DFT results

1. the product complex of the gas-phase abstraction Al(C2H5)3 + O → Al(CH3CH)(C2H5)2 + OH, triplet: ωB97M-V//ωB97X-D3(BJ) (remark: not checked against measurements) enthalpy at 298 K relative to the separated reactants -289.6 kJ/mol
2. O_i point defect near the interface of a-HfO2 on a-In2O3, interface 1, depth 1.4 Å into a-In2O3, CN(In) = 2 and CN(O) = 1 for charge +2, CN(In) = 4 for charge -2: r²SCAN (remark: one site in one model; not converged with the cell's size; its depth differs with its charge; the same calculation in HSE06 missed its lab check) effective correlation energy U (charge 0) 1.08 eV
3. CH3CH2I* → CH3CHI* + H* step on an Ru(0001) slab with 3.1 Me-amd per nm² already adsorbed, 1.59 nm² cell, Me-amd: N,N'-dimethylacetamidinate: RPBE//rev-vdW-DF2 (remark: not checked against measurements) reaction energy (each species adsorbed separately) 1.77 eV
4. reaction Ni(iPr-amd)2* → Ni(iPr-amd)* + iPr-amd* on Ni/Si-terminated NiSi(111) precovered with 1.3 N(CH3)2 per nm², 1.54 nm² cell, iPr-amd: N,N'-diisopropylacetamidinate: r²SCAN+rVV10//rev-vdW-DF2 (remark: the same calculation in rev-vdW-DF2 missed its lab check on clean surfaces' barriers; the surface itself rearranges; the layer rearranges into a higher form than its reference, and a lower one may exist; DFT didn't follow the whole path) energy of the transition state relative to the gas-phase reactant -2.53 eV
5. corundum (Al2O3), F(O), q = -1, point group C1: PBEsol at r²SCAN's lattice bond length F-Al (the shortest at the defect) 1.759 Å
6. bare tetragonal SrTiO3(001), SrO-ended, ordered monolayer of the sulfonic acid C4H10O3S (R-SO3H → RSO3* + H*, R = butyl, H* on a surface anion): rev-vdW-DF2 (remark: this kind of calculation missed its lab check) packing density with the lowest energy per molecule (out of 2.2, 3.3 and 4.95) 2.20 molecules/nm²
7. a-SiO2 (4.1 OH/nm²), band of the rock of CH2 bonded to C and N (mixed with the rock of CH2 bonded to two C; bend of OH bonded to Si; the higher in wavenumber of 2 such; one mode per cell) at the reacting site after the step O-H* + SiMe3(NC4H8) → O-SiMe2(NC4H8)* + CH4, in-plane cell area of 1.5 nm²: r²SCAN+rVV10 (remark: not checked against measurements; one small patch, and a learned potential made the glass; the product may have lower forms) infrared intensity (per cell, field normal to the surface) 7.1 km/mol
8. AlN, Mg(Al)–Be(Al), charge 0, spin 1, about C1 symmetry, nucleus: Be with 3 N at 1.68 to 1.70 Å, part of the defect, 2.58 Å from the atom with the most spin: PBEsol on HSE06 geometries isotropic ⁹Be hyperfine coupling a 1.60 MHz, axial ⁹Be hyperfine coupling b (A∥ = a + 2b) -0.31 MHz, quadrupole coupling eQVzz/h of ⁹Be 1.89 MHz, net spin on the atom (in its Voronoi cell) 0.009 electrons
9. PtSi (space group Pnma), MnP-type, b < a < c, (010)[100] shear, all other stress components relaxed: RPBE (remark: in r2SCAN the structure is unstable, or nearly so, even before it's strained; the structure may change to another form before the highest stress; past the peak, where the crystal may have given way) true shear stress (at 40.2% shear strain) 4.32 GPa
10. CO-precovered Mo(110) (10.7 CO per nm²) with adsorbed MoBr4, in-plane cell area 1.12 nm²: r²SCAN+rVV10//rev-vdW-DF2 (remark: the same calculation in rev-vdW-DF2 missed its lab check on clean surfaces; it may split as it lands; a ligand has nearly left the adsorbed molecule; an adsorbed state may be short-lived; it binds differently on the clean surface) change in adsorption energy from the clean surface (positive if weaker) 4.84 eV
11. amorphous In-Ga-Zn-O (In:Ga:Zn = 2:1:2), O atom (bonded to 3 In and 1 Zn at 1.99 to 2.17 Å), non-defective cell, melt-quench realization 5: r²SCAN (remark: such values missed their lab check; a learned potential made the glass) quadrupole coupling C_Q of ¹⁷O -1.98 MHz, field-gradient asymmetry η 0.69
12. gas-phase formation of ScH3 and HCl from ScH2Cl and H2 by protonolysis: PW6B95-D3(BJ)//ωB97X-D3(BJ) (remark: the same calculation in ωB97M-V missed its lab check on transition metals' reaction enthalpies) reaction enthalpy at 298 K 223.5 kJ/mol
13. WN (space group Pm-3m), Ca diffusing interstitially: r²SCAN Bader charge of Ca (in the lowest state) 1.24 e, magnetic moment of Ca (in the lowest state) 0 μB, relaxation volume (in the lowest state) 10.8 Å³, shortest Ca-N distance (in the lowest state) 2.17 Å
14. monoclinic β-Ga2O3 (C2/m) with 5.56% of the O atoms replaced by I (3.2×10²¹ cm⁻³), neutral dopant superlattice, 3 Ga nearest neighbors, 1 of them tetrahedrally coordinated, lattice fixed at the undoped r2SCAN value, without SOC: HSE06 on r²SCAN geometries (remark: this method missed its lab check) optical effective mass along a (undoped host with as many electrons in rigid bands) 0.591 m_e, optical effective mass along b (undoped host with as many electrons in rigid bands) 0.556 m_e, optical effective mass normal to a and b (undoped host with as many electrons in rigid bands) 0.546 m_e
15. C-type Y2O3, V(O)–F(O), charge 0, spin 1/2, about C1 symmetry, nucleus: Y with 6 O at 2.26 to 2.34 Å, 3.75 Å from the atom with the most spin: r²SCAN on HSE06 geometries net spin on the atom (in its Voronoi cell) 0.081 electrons
16. bare W(110) surface, reaction Ta(NMe2)5 → Ta(NMe2)4* + NMe2* (dissociative adsorption), A = 1.13 nm² per surface cell: r²SCAN+rVV10 (remark: this method missed its lab check on barriers; a barrierless path may exist; a lower path may exist; other bonds change too) activation barrier (from the start of the path) 0.04 eV, transition-state energy (relative to the separated reactants) -2.54 eV, reverse barrier 1.04 eV, overall barrier (largest rise from any state to a later one) 0.04 eV
17. TiB2 (space group P6/mmm), Ir(B), element-rich limits at μi = μi(pure element) or where a vacancy formation energy reaches zero, other compounds neglected: r²SCAN (remark: not checked against measurements; may not be converged with the cell's size) solution energy (Ti-rich, Ir from bulk Ir) 4.59 eV, solution energy (B-rich, Ir from bulk Ir) 6.27 eV
18. gaseous NbF5(thf)⁻, doublet, anion of: pentafluoro(tetrahydrofuran)niobium: ωB97X-D3(BJ) highest Hirshfeld spin population on one F atom 0.05, Hirshfeld spin population on the tetrahydrofuran ligand 0.03
19. wet-chemical scission of the gallium silicate model compound Ga(OH)2(H2O)–OSi(OH)3 at its Ga–O linkage by HF combined with H3O⁺ in aqueous medium, 3 extra explicit H2O, [preassociated etchant] = 1 M, via initial coordination of the entering group to the metal: ωB97M-V/SMD//B3LYP-D4 (remark: this method missed its lab check; includes the metal's uptake of water; the metal may hold too few waters; forms with a further bridge, which can be much lower, were left out) Gibbs energy of the reactant complex relative to the separated reactants (25 °C) -50.5 kJ/mol, Gibbs energy of the first intermediate relative to the separated reactants (with the bond whole and a new group other than water on the metal, 25 °C) -75.8 kJ/mol, Gibbs energy of the second transition state relative to the separated reactants (H transfer, 25 °C) -43.0 kJ/mol, Gibbs energy of the second intermediate relative to the separated reactants (with the bond whole and a new group other than water on the metal, 25 °C) -51.4 kJ/mol, Gibbs energy of the third transition state relative to the separated reactants (Ga-O breaks, 25 °C) -30.0 kJ/mol
20. Zn/Zr co-substituted wurtzite AlN with cation-site fractions of 8.33% Zn and 8.33% Zr, (0001)-oriented film at -1% biaxial strain, single Al40Zn4Zr4N48 special quasirandom structure, lowest unconstrained polarization-switching path found for 48 formula units: HSE06 on r²SCAN+rVV10 geometries (remark: not checked against measurements) switching barrier 83.1 meV per formula unit
21. freestanding 2H-WS2 (monolayer, 2% biaxial tensile strain) with one adsorbed Au atom: HSE06 (remark: such sites, shapes and spins missed their lab check) net spin moment (charge +1) 0.0 μB, distance from the Au atom to its nearest neighbour, S (charge +1) 2.26 Å, height of the Au atom above the sheet's outer atomic plane (charge +1) 2.19 Å, Bader charge of the Au atom (charge +1) 0.33 e, net spin moment (charge 0) 1 μB, distance from the Au atom to its nearest neighbour, S (charge 0) 2.40 Å
22. amorphous ternary oxide containing indium and gallium in a mole ratio of 1 to 5, O atom (bonded to 1 In and 2 Ga; 2.98 Å from the defect) at an O vacancy holding one H (charge +1; as H on metal; the missing O was bonded to 1 In and 2 Ga; nearest metals Ga at 1.6 Å, In at 2.3 Å, Ga at 2.7 Å, Ga at 2.9 Å and Ga at 3.2 Å): LAK on r²SCAN geometries (remark: such values missed their lab check; a learned potential made the glass; includes a lasting rearrangement of the glass) quadrupole coupling C_Q of ¹⁷O 6.10 MHz
23. rutile GeO2 (space group P4_2/mnm), Au diffusing interstitially, path: the lowest for long-range travel along one line, charge +3: r²SCAN (remark: not checked against measurements) lowest principal value of the saddle's elastic dipole less the ground state's orientation average (positive if it expands the crystal) -26.8 eV, middle principal value of the saddle's elastic dipole less the ground state's orientation average (positive if it expands the crystal) 10.1 eV, highest principal value of the saddle's elastic dipole less the ground state's orientation average (positive if it expands the crystal) 10.1 eV
24. Si (space group Fd-3m), W on Si's site at the 30° Shockley partial, Burgers vector 1/6⟨112⟩, line along ⟨110⟩, glide plane (111), core structure: glide set, with its core atoms paired along the line, one defect per 15.4 Å of line: r²SCAN (remark: this method missed its lab check) binding energy to the dislocation (positive if they attract, Fermi level 0.14 eV above the valence band) 0.63 eV, binding energy to the dislocation (positive if they attract, Fermi level 0.73 eV above the valence band) 0.66 eV